Computed values

When MgPbO3 (magnesium lead oxide) [Pnma, #62] (at 5 GPa) is calculated with PW91 (remark: doubtful: it includes the strain energy of another functional's geometry), the enthalpy relative to the R3c phase is 117.3 meV/atom.